the solute Ge(SiH₃)₂(OH)-SiH₃ in liquid H2O (reactant, before attack at the bond written as a dash) was studied in B3LYP-D4/C-PCM, where its Ge-Si distance (bond to the leaving group) equals 2.404 Å.
Within r2SCAN+rVV10, free-standing monolayer 2H-WS2 (remark: such values missed their lab check) is found to have a valence band maximum relative to the vacuum level of -5.95 eV.
Within PBEsol on HSE06 geometries, gold in an interstitial position in c-Si (charge 0, spin 1/2, about Td symmetry, nucleus: Si with 4 Si at 2.35 to 2.44 Å and 1 Au at 2.77 Å, 2.77 Å from the atom with the most spin, mean of 6 alike) (remark: this charge is never the stable one; probably depends on the cell's size) is found to have a net spin on the atom (in its Voronoi cell) of 0.013 electrons.
the 8-formula-unit perovskite SrHfO₃ cell containing 1 Al and 1 Ta in place of Hf atoms (minimum-energy configuration among those sampled, fully optimized, P1̄ symmetry, a ≤ b ≤ c in pseudocubic notation) was studied in LDA (remark: the same calculation in PBEsol on the r2SCAN+rVV10 structure missed its lab check), where its optical permittivity along a equals 4.48, its optical permittivity along b equals 4.48 and its optical permittivity along c equals 4.49.
Within HSE06 ΔSCF on r2SCAN+rVV10 geometries, an O atom (in ClMoO2; bonded to Mo, and to Zr of the surface; one of 2 alike) of the adsorbed product of the step MoO2Cl2 → MoO2Cl* + Cl* on bare monoclinic ZrO2(-111) (coverage 0.75 per nm²) (remark: its lab check passed, but had no case like this; the product may have lower forms) is found to have a core-level O 1s binding energy (from the vacuum level of the adsorbate-free surface, calibrated to one measured line) of 536.35 eV and a core-level O 1s binding-energy shift (relative to the substrate's own line) of 1.18 eV.
In1 Ni2 Y2 (P4/mbm) (DFT-r2SCAN optimised crystal structure) was studied in r2SCAN + Boltzmann transport with a constant relaxation time (remark: this method missed its lab check on Hall coefficients for a constant mean free path; a component's sign depends on the scattering that is assumed), where its ordinary weak-field Hall coefficient at 295 K (negative if electron-like) (field along a) equals -0.923 ×10⁻¹⁰ m³/C, its ordinary weak-field Hall coefficient at 295 K (negative if electron-like) (field along c) equals -1.87 ×10⁻¹⁰ m³/C and its ordinary weak-field Hall coefficient at 295 K (negative if electron-like) (averaged over directions) equals -1.24 ×10⁻¹⁰ m³/C.
Within r2SCAN+rVV10//rev-vdW-DF2, β-PdCl₂ (R3̄) (remark: not checked against measurements; counts from a falsely ferromagnetic state of an element; has imaginary modes) is found to have a harmonic free energy of formation at 200 °C (from solid Pd and Cl2 gas at 1 bar) of -0.429 eV/atom, a harmonic free energy of formation at 300 °C (from solid Pd and Cl2 gas at 1 bar) of -0.375 eV/atom and a harmonic free energy of formation at 400 °C (from solid Pd and Cl2 gas at 1 bar) of -0.321 eV/atom.
Within ωB97X-D3(BJ), gaseous GePhCl3 (name: trichloro(phenyl)germane) is found to have a Hirshfeld charge on the Ge atom of 0.42 e, a Hirshfeld charge on the phenyl ligand of -0.01 e and a Hirshfeld charge on each Cl atom of -0.14 e.
Within r²SCAN, an H atom (neighbours Zn at 1.69 Å (which has 3 O), In at 2.10 Å (4 O); nearest O at 2.75 and 2.83 Å) at an O vacancy holding one H (charge 0; as H on metal; the missing O was bonded to 2 In, 1 Ga and 1 Zn; nearest metals Zn at 2.1 Å, In at 2.2 Å, In at 2.2 Å, Ga at 2.2 Å and Zn at 3.4 Å) in amorphous phase of In-Ga-Zn-O with 2:1:3 cation stoichiometry (remark: not checked against measurements; a learned potential made the glass; this form is never the stable one in HSE06) is found to have an isotropic ¹H hyperfine coupling of 131 MHz, a principal ¹H hyperfine value (smallest in size) of 127 MHz, a principal ¹H hyperfine value (middle in size) of 129 MHz and a principal ¹H hyperfine value (largest in size) of 138 MHz.
Within PBE0-D3(BJ)//ωB97X-D3(BJ), the AlH₂⁻ + PH₃⁺ ion-pair channel of gas-phase AlH₂(PH₃) under electron impact (remark: not checked against measurements) is found to have a thermochemical threshold energy at 0 K of 9.41 eV.
Within r2SCAN+rVV10//rev-vdW-DF2, the reaction Cu(acac)2* → Cu(acac)* + acac* on Al-terminated θ-CuAl2(001) precovered with 2.7 C2H5 per nm² (1.83 nm² cell, acac: acetylacetonate) (remark: the same calculation in rev-vdW-DF2 missed its lab check on clean surfaces' barriers; the saddle has no imaginary mode on a rigid slab; the surface itself rearranges) is found to have an energy of the transition state relative to the gas-phase reactant of -4.14 eV.
Within ωB97M-V/C-PCM//B3LYP-D4 with no outer waters and a literature proton hydration energy, [HfCl₃(OH)(H₂O)₂] = [HfCl₃(OH)₂(H₂O)]⁻ + H⁺ in aqueous solution (remark: the same calculation in ωB97M-V/SMD missed its lab check) is found to have a pKa at 25 °C of -2.6.
Within HSE06 on r2SCAN geometries, an O atom (bonded to 2 Ga and 1 Zn; 3.03 Å from the defect) at an O vacancy holding one H (charge +1; as H on metal; the missing O was bonded to 2 Ga and 1 Zn; nearest metals Ga at 1.7 Å, Ga at 1.8 Å, Zn at 3.4 Å, Ga at 3.9 Å and In at 3.9 Å) in low-density amorphous InGaZnO₄ (5.24 g/cm³) (remark: such values missed their lab check; a learned potential made the glass) is found to have a quadrupole coupling C_Q of ¹⁷O of 4.83 MHz.
Within r2SCAN-D4//ωB97X-D3(BJ), the gas-phase dissociative ionization e⁻ + MoO(Me-amd)2 → Mo(Me-amd)2⁺ + O + 2 e⁻ (Me-amd: N,N'-dimethylacetamidinato) (remark: not checked against measurements) is found to have a thermochemical threshold energy at 0 K of 12.39 eV.
the reaction Ru(cymene)(chd)* → Ru(cyclo[C(CH(CH3)2)CHCHC(CH2)CHCH])(chd)* + H* on Ru(0001) precovered with 5.7 NH per nm² (1.59 nm² cell, chd: 1,3-cyclohexadiene, cymene: p-cymene) was studied in harmonic transition-state theory on optB88-vdW//rev-vdW-DF2 (remark: the same calculation in rev-vdW-DF2 missed its lab check on clean surfaces' barriers; may be too fast, as any rise to the separated fragments isn't counted), where its log10 of the forward rate constant in s⁻¹ (200 °C) equals 3.5, its log10 of the forward rate constant in s⁻¹ (300 °C) equals 4.9 and its log10 of the forward rate constant in s⁻¹ (400 °C) equals 6.0.
Within r2SCAN+rVV10, ZrCp(NMe2)3 adsorbed on bare monoclinic HfO2(-111) (associative (non-dissociative) adsorption at 0.76 nm⁻²) is found to have a deformation energy of the surface of 1.48 eV, a deformation energy of the adsorbate of 2.84 eV, an interaction energy of the deformed adsorbate and surface of -7.47 eV and a nonlocal dispersion term of the adsorption energy of -1.24 eV.
Within transition-state theory on HSE06-D3(BJ)//r2SCAN+rVV10, the reaction O-H* + O-GaMe2* → (O)2GaMe* + CH4 (later ligand exchange; following O-H* + GaMe3 → O-GaMe2* + CH4; the grafted Ga is bonded to one O and one OH of the surface) on hydroxylated (010) surface of β-Ga₂O₃ with terminal and bridging OH densities of 5.8 and 5.8 nm⁻², respectively (surface supercell of 1.37 nm²) (remark: r2SCAN+rVV10 missed its lab check on barriers) is found to have a log10 of the rate constant of crossing the barrier in s⁻¹ (100 °C) of 3.9, a log10 of the rate constant of crossing the barrier in s⁻¹ (200 °C) of 6.0, a log10 of the rate constant of crossing the barrier in s⁻¹ (300 °C) of 7.3 and a log10 of the rate constant of crossing the barrier in s⁻¹ (400 °C) of 8.3.
gaseous MnBr(CO)4 (name: bromotetracarbonylmanganese) was studied in ωB97M-V without VV10//ωB97X-D3(BJ), where its dipole moment equals 2.51 D.
the reaction COH* → CO* + H* on Si-terminated IrSi(011) (axes b < a < c) was studied in RPBE//rev-vdW-DF2 (remark: not checked against measurements), where its reaction energy (each species adsorbed separately) equals -0.98 eV.
CH₂CHCHC* → CHCHCHC* + H* on the Si-terminated Mo₃Si(110) surface was studied in harmonic transition-state theory on rev-vdW-DF2 (remark: this method missed its lab check on barriers), where its log10 of the forward rate constant in s⁻¹ (200 °C) equals 5.9, its log10 of the forward rate constant in s⁻¹ (300 °C) equals 7.1, its log10 of the forward rate constant in s⁻¹ (400 °C) equals 7.9 and its log10 of the backward rate constant in s⁻¹ (300 °C, per site at unit coverages) equals 8.3.
Within TASK on r2SCAN geometries, hexagonal ZnO (P63mc) in which In substitutes for 2.08% of the Zn (dopant concentration 8.8×10²⁰ cm⁻³) (periodically repeated neutral dopants, lattice constants fixed at the undoped r2SCAN values, no SOC) (remark: not checked against measurements) is found to have a Fermi level above the conduction band edge of 0.952 eV.
Within RPBE-D3//r2SCAN+rVV10, HfCl₄/a-Si₃N₄ (4.3 NH₂ nm⁻², 4.3 NH nm⁻²) (associative (non-dissociative) adsorption at 0.86 nm⁻²) (remark: not checked against measurements; one small patch, and a learned potential made the glass; the surface is metastable, as it has a lower form) is found to have an adsorption energy (negative if bound) of -1.83 eV.
The reaction O-H* + AlMe2(OiPr) → O-AlMe(OiPr)* + CH4 (AlMe2(OiPr) = isopropoxodimethylaluminium) on methylated a-SiO₂ slab modeling SiOCH, bearing 2.8 Si-CH₃ groups and 1.4 OH groups per nm² (1.45 nm² periodic slab, gas held at 10 Pa) was studied in transition-state theory on optB88-vdW//r2SCAN+rVV10 (remark: r2SCAN+rVV10 missed its lab check on sticking probabilities; one patch of a glass that a learned potential made; the slab may have a lower form; with estimated vibrations), where its log10 of the net rate per site in s⁻¹, ignoring competing reactions (150 °C) equals 3.8, its log10 of the net rate per site in s⁻¹, ignoring competing reactions (250 °C) equals 2.3, its log10 of the net rate per site in s⁻¹, ignoring competing reactions (350 °C) equals 1.1 and its log10 of the net rate per site in s⁻¹, ignoring competing reactions (450 °C) equals 0.4.
Within r2SCAN+rVV10, dicarbonyl(cyclopentadienyl)(ethyl)ruthenium adsorbed on bare TiSi₂(001) in the C54 phase (supercell area of 1.57 nm²) (remark: not checked against measurements; includes a rearrangement of the surface; the adsorbed molecule has a nearly broken bond; the slab has a lower form) is found to have a molecular adsorption energy (negative if bound) of -2.82 eV.
Within r2SCAN+rVV10, antipolar orthorhombic Pbca Hf₀.₅Zr₀.₅O₂ with an yttrium cation fraction of 6.25% and a compensating oxygen-vacancy concentration of 1.56% of O sites (epitaxially strained to the (001) plane of the polar phase at +1% biaxial strain, in its own lowest-energy orientation, single Hf₁₅Zr₁₅Y₂O₆₃ SQS) (remark: not checked against measurements) is found to have a shortest edge of the pseudocubic cell of 4.996 Å, a middle edge of the pseudocubic cell of 5.105 Å and a longest edge of the pseudocubic cell of 5.315 Å.
the Σ5 (210)[001] symmetric tilt grain boundary in fcc Cu (uniaxial strain along the GB normal at 0 K with no lateral strain, 30-site bicrystal supercell, shortest dimension 3.6 Å, 12 Å between GBs, E_cut = 450 eV, zero strain at the clean bicrystal length, positive in tension) was studied in RPBE, where its normal stress (at 18% strain) equals 14.8 GPa.
gaseous CrH (name: chromium monohydride) was studied in ωB97M-V without VV10//ωB97X-D3(BJ) (remark: not checked against measurements), where its mean static electronic polarizability equals 8.81 Å³.
the gas-phase dissociation HfF4(thf)⁻ → HfF3(thf)⁻ + F (thf: tetrahydrofuran) was studied in ωB97M-V//ωB97X-D3(BJ) (remark: not checked against measurements; the ion is at best metastable; a dipole-bound anion wouldn't show in this basis), where its dissociation energy at 0 K equals 6.09 eV.
Within optB88-vdW//rev-vdW-DF2, W(110) with adsorbed BBr₃ (remark: the same calculation in rev-vdW-DF2 missed its lab check on binding energies; some starts fell apart, so it may be short-lived) is found to have a harmonic free energy of adsorption at 10 Pa (200 °C) of 0.45 eV, a harmonic free energy of adsorption at 10 Pa (300 °C) of 0.70 eV and a harmonic free energy of adsorption at 10 Pa (400 °C) of 0.95 eV.
substitutional Zr on the Ta site in amorphous Ta₂N (avg. over sites) was studied in PBEsol on r2SCAN geometries (remark: not checked against measurements; a learned potential made the glass), where its substitution energy (against bulk Zr and bulk Ta) equals -0.55 eV.
Within TASK, a Ga dangling bond (backed by three N) with added F near the interface of SiO2 on the polar faces of Al0.25Ga0.75N (0.5 Å deep in Al₀.₂₅Ga₀.₇₅N, measured from interface 1, its cation face (0001) adjoining SiO₂) (remark: one site in one model; shallow levels aren't counted; a lower structure may be missing; the passivant doesn't stay bonded at the defect; the defect moves or rebonds away from this site) is found to have a stable charge with the Fermi level at the VBM of Al0.25Ga0.75N of 0.00 e and a stable charge with the Fermi level at the CBM of Al0.25Ga0.75N of -1 e.
A Si atom (bonded to 1 N at 1.63 Å, 1 O at 1.64 Å, 1 Ge at 2.37 Å and 1 Si at 2.39 Å; bonded to the added N; 0.8 Å into the Si0.5Ge0.5 from the interface) at an O vacancy with added N (charge -1; 0.1 Å into the Si0.5Ge0.5 from the interface) in a stack of SiO₂ on (001)-oriented Si₀.₅Ge₀.₅ strained to match the silicon lattice was studied in PBEsol ΔSCF on HSE06 geometries (remark: atoms' shifts narrowly missed their lab check; one small model of the interface; the alloy is an ordered stand-in; includes a wider rearrangement of the stack; atoms move off their sites; the frozen core made Si's shifts 12% too large in test molecules), where its core-level Si 2p binding-energy shift (relative to the mean line inside the Si0.5Ge0.5 without the defect) equals 0.29 eV, its initial-state part of the Si 2p shift (relative to the mean line inside the Si0.5Ge0.5 without the defect) equals -0.36 eV and its final-state (screening) part of the Si 2p shift (relative to the mean line inside the Si0.5Ge0.5 without the defect) equals 0.65 eV.